Calculated properties

rVV10 gives the point defect P_Se (site 4 of 7) in NbW3Se7Te in P3m1 (1 in every 21 substituted) a ΔE_sub of 1.28 eV.
PET-OMAD-S (machine-learned potential) predicts that the point defect Cu_Mg in Mg2Pt9Ag in P4/mmm (1 in every 4 substituted) has a ΔE_sub of 1.91 eV.